Simulation summary

4H-SiC, Pt_i center, 4H polytype, charge -1, spin 1/2, about C1 symmetry, nucleus: C with 3 Si at 1.79 to 1.91 Å and 1 Pt at 2.02 Å, 2.39 Å from the atom with the most spin by HSE -> principal ¹³C hyperfine value (smallest in size) 18.9 MHz, principal ¹³C hyperfine value (middle in size) 19.5 MHz, principal ¹³C hyperfine value (largest in size) 44.8 MHz, core-polarization part of the isotropic ¹³C hyperfine coupling -9.18 MHz